Calculated properties

At the binary-encounter-Bethe (BEB) theory on G0W0 levels//ωB97X-D3(BJ) level, gaseous PCl3 (name: phosphorus trichloride) (remark: not checked against measurements) shows an electron-impact ionization rate coefficient (Maxwellian electrons, kT = 2 eV) of 2.5e-16 m³/s, an electron-impact ionization rate coefficient (Maxwellian electrons, kT = 3 eV) of 2.4e-15 m³/s, an electron-impact ionization rate coefficient (Maxwellian electrons, kT = 5 eV) of 1.7e-14 m³/s and an electron-impact ionization rate coefficient (Maxwellian electrons, kT = 10 eV) of 9.5e-14 m³/s.
At the binary-encounter-Bethe (BEB) theory on Hartree-Fock orbitals with an ωB97M-V threshold level, gaseous WO2(OtBu)2 (name: bis(tert-butoxo)dioxotungsten) (remark: not checked against measurements) shows an electron-impact ionization rate coefficient (Maxwellian electrons, kT = 2 eV) of 2.3e-16 m³/s, an electron-impact ionization rate coefficient (Maxwellian electrons, kT = 3 eV) of 2.7e-15 m³/s, an electron-impact ionization rate coefficient (Maxwellian electrons, kT = 5 eV) of 2.4e-14 m³/s and an electron-impact ionization rate coefficient (Maxwellian electrons, kT = 10 eV) of 1.6e-13 m³/s.
At the binary-encounter-Bethe (BEB) theory on G0W0 levels//ωB97X-D3(BJ) level, gaseous TiClBr3 (name: tribromochlorotitanium) (remark: not checked against measurements) shows an electron-impact ionization rate coefficient (Maxwellian electrons, kT = 2 eV) of 4.7e-16 m³/s, an electron-impact ionization rate coefficient (Maxwellian electrons, kT = 3 eV) of 4.3e-15 m³/s, an electron-impact ionization rate coefficient (Maxwellian electrons, kT = 5 eV) of 2.9e-14 m³/s and an electron-impact ionization rate coefficient (Maxwellian electrons, kT = 10 eV) of 1.5e-13 m³/s.
At the binary-encounter-Bethe (BEB) theory on G0W0 levels//ωB97X-D3(BJ) level, gaseous AsMe2(NHtBu) (name: (tert-butylamino)dimethylarsine) (remark: not checked against measurements) shows an electron-impact ionization rate coefficient (Maxwellian electrons, kT = 2 eV) of 7.8e-16 m³/s, an electron-impact ionization rate coefficient (Maxwellian electrons, kT = 3 eV) of 5.7e-15 m³/s, an electron-impact ionization rate coefficient (Maxwellian electrons, kT = 5 eV) of 3.6e-14 m³/s and an electron-impact ionization rate coefficient (Maxwellian electrons, kT = 10 eV) of 1.8e-13 m³/s.
At the binary-encounter-Bethe (BEB) theory on Hartree-Fock orbitals with an ωB97M-V threshold level, gaseous Ru(acac)2(cod) (name: bis(acetylacetonato)(1,5-cyclooctadiene)ruthenium) (remark: not checked against measurements) shows an electron-impact ionization rate coefficient (Maxwellian electrons, kT = 2 eV) of 1.7e-15 m³/s, an electron-impact ionization rate coefficient (Maxwellian electrons, kT = 3 eV) of 1.1e-14 m³/s, an electron-impact ionization rate coefficient (Maxwellian electrons, kT = 5 eV) of 6.6e-14 m³/s and an electron-impact ionization rate coefficient (Maxwellian electrons, kT = 10 eV) of 3.4e-13 m³/s.
According to binary-encounter-Bethe (BEB) theory on G0W0 levels//ωB97X-D3(BJ), gaseous ZrCl4(PH3) (name: tetrachloro(phosphine)zirconium) (remark: not checked against measurements) has an electron-impact ionization rate coefficient (Maxwellian electrons, kT = 2 eV) of 4.4e-16 m³/s, an electron-impact ionization rate coefficient (Maxwellian electrons, kT = 3 eV) of 4.3e-15 m³/s, an electron-impact ionization rate coefficient (Maxwellian electrons, kT = 5 eV) of 3.1e-14 m³/s and an electron-impact ionization rate coefficient (Maxwellian electrons, kT = 10 eV) of 1.7e-13 m³/s.
At the binary-encounter-Bethe (BEB) theory on G0W0 levels//ωB97X-D3(BJ) level, gaseous hfac (name: the neutral radical of the hexafluoroacetylacetonato ligand) (remark: not checked against measurements) shows an electron-impact ionization rate coefficient (Maxwellian electrons, kT = 2 eV) of 7.9e-17 m³/s, an electron-impact ionization rate coefficient (Maxwellian electrons, kT = 3 eV) of 9.9e-16 m³/s, an electron-impact ionization rate coefficient (Maxwellian electrons, kT = 5 eV) of 9.7e-15 m³/s and an electron-impact ionization rate coefficient (Maxwellian electrons, kT = 10 eV) of 7.4e-14 m³/s.
At the binary-encounter-Bethe (BEB) theory on Hartree-Fock orbitals with an ωB97M-V threshold level, gaseous ScCp2(SiH3) (name: bis(cyclopentadienyl)(silyl)scandium) (remark: not checked against measurements) shows an electron-impact ionization rate coefficient (Maxwellian electrons, kT = 2 eV) of 1.6e-15 m³/s, an electron-impact ionization rate coefficient (Maxwellian electrons, kT = 3 eV) of 9.6e-15 m³/s, an electron-impact ionization rate coefficient (Maxwellian electrons, kT = 5 eV) of 5e-14 m³/s and an electron-impact ionization rate coefficient (Maxwellian electrons, kT = 10 eV) of 2.3e-13 m³/s.
At the binary-encounter-Bethe (BEB) theory on G0W0 levels//ωB97X-D3(BJ) level, gaseous Ir(chd) (name: (1,3-cyclohexadiene)iridium) (remark: not checked against measurements) shows an electron-impact ionization rate coefficient (Maxwellian electrons, kT = 2 eV) of 2.4e-15 m³/s, an electron-impact ionization rate coefficient (Maxwellian electrons, kT = 3 eV) of 1.2e-14 m³/s, an electron-impact ionization rate coefficient (Maxwellian electrons, kT = 5 eV) of 5.2e-14 m³/s and an electron-impact ionization rate coefficient (Maxwellian electrons, kT = 10 eV) of 2.1e-13 m³/s.
At the binary-encounter-Bethe (BEB) theory on G0W0 levels//ωB97X-D3(BJ) level, gaseous Sn(dmae)2 (name: bis(2-dimethylaminoethoxo)tin) (remark: not checked against measurements) shows an electron-impact ionization rate coefficient (Maxwellian electrons, kT = 2 eV) of 1.5e-15 m³/s, an electron-impact ionization rate coefficient (Maxwellian electrons, kT = 3 eV) of 9.8e-15 m³/s, an electron-impact ionization rate coefficient (Maxwellian electrons, kT = 5 eV) of 5.5e-14 m³/s and an electron-impact ionization rate coefficient (Maxwellian electrons, kT = 10 eV) of 2.7e-13 m³/s.
At the binary-encounter-Bethe (BEB) theory on G0W0 levels//ωB97X-D3(BJ) level, gaseous InMe(SMe) (name: (methanethiolato)(methyl)indium) (remark: not checked against measurements) shows an electron-impact ionization rate coefficient (Maxwellian electrons, kT = 2 eV) of 1e-15 m³/s, an electron-impact ionization rate coefficient (Maxwellian electrons, kT = 3 eV) of 6.1e-15 m³/s, an electron-impact ionization rate coefficient (Maxwellian electrons, kT = 5 eV) of 3e-14 m³/s and an electron-impact ionization rate coefficient (Maxwellian electrons, kT = 10 eV) of 1.3e-13 m³/s.
According to binary-encounter-Bethe (BEB) theory on Hartree-Fock orbitals with an ωB97M-V threshold, gaseous AsMe2(OSiMe3) (name: dimethyl(trimethylsiloxy)arsine) (remark: not checked against measurements) has an electron-impact ionization rate coefficient (Maxwellian electrons, kT = 2 eV) of 5.4e-16 m³/s, an electron-impact ionization rate coefficient (Maxwellian electrons, kT = 3 eV) of 4.2e-15 m³/s, an electron-impact ionization rate coefficient (Maxwellian electrons, kT = 5 eV) of 2.8e-14 m³/s and an electron-impact ionization rate coefficient (Maxwellian electrons, kT = 10 eV) of 1.5e-13 m³/s.